DFT results

r²SCANh run on K2AgAuS2 (C2/m) finished: static dielectric constant = 8